Calculated properties

| crystal | space group | system | functional | result |
|---|---|---|---|---|
| Sr3Ga3Ge2NbO14 | P321 | CB electrons | HSE06+SOC | absolute Seebeck coefficient S(T = 300 K) at doping level N = 1e+18 cm⁻³ -488 μV/K; absolute Seebeck coefficient S(T = 300 K) at doping level N = 1e+19 cm⁻³ -294 μV/K; absolute Seebeck coefficient S(T = 300 K) at doping level N = 1e+20 cm⁻³ -134 μV/K; absolute Seebeck coefficient S(T = 300 K) at doping level N = 1e+21 cm⁻³ -48 μV/K |
| CaAl2O4 | P2_1/m | calculated at 600 K | DFT (r2SCAN) | phonon thermal conductivity (κph) 8.1 W/m-K; lattice thermal conductivity κ_pure of isotopically pure material 8.1 W/m-K; lattice thermal conductivity including grain-boundary scattering (100 nm grains) 6.4 W/m-K; lattice heat diffusivity 2.2 mm²/s; volumetric heat capacity at constant volume 3.61 MJ/(m³ K); heat-capacity-weighted relative anharmonic linewidth (% of phonon frequency) 2.5 |
| Tl6SBr4 | P4/mnc | - | r2SCAN and r2SCAN+rVV10 | ion-clamped dielectric constant 6.35; ionic dielectric constant ε_ion 13.5; index of refraction (n) 2.52; birefringence 0.125; R (below Eg) 0.186; electronic polarizability 53.1 Å³ per formula unit |
| Ag3(SeO4)F | P-43m | - | DFT (r2SCAN) | average energy of the polar longitudinal-optic modes 34 meV |
| LaCuOS | P4/nmm | - | DFT (r2SCAN) | highest lattice vibrational frequency 561 1/cm; highest zone-centre LO frequency 561 1/cm; DOS-weighted average phonon frequency ωav 207 1/cm; first-moment Debye temperature 397 K; maximum phonon gap 0 1/cm; ZPE 38.5 meV/atom |
| Cd3Te2S | P3m1 | - | HSE06+SOC | intrinsic charge-carrier density (ni, 600 K) 1.2e+16 per cm³; intrinsic charge-carrier density (ni, 900 K) 2.3e+17 per cm³ |
| C8H4N4O2Pb | C222_1 | hole carriers | r2SCAN+SOC | absolute Seebeck coefficient S(T = 600 K) at doping level N = 1e+18 cm⁻³ 754 μV/K; absolute Seebeck coefficient S(T = 600 K) at doping level N = 1e+19 cm⁻³ 555 μV/K; absolute Seebeck coefficient S(T = 600 K) at doping level N = 1e+20 cm⁻³ 356 μV/K; absolute Seebeck coefficient S(T = 600 K) at doping level N = 1e+21 cm⁻³ 152 μV/K |
| 1:2 ordered perovskite Ba3NiNb2O9 | - | - | r2SCAN+U | sum of the elastic compliance constants s11 and s12 at 0 K 3.27 1/TPa; compliance coefficient S13 (0 K) -0.96 1/TPa; compliance coefficient S33 (0 K) 4.17 1/TPa |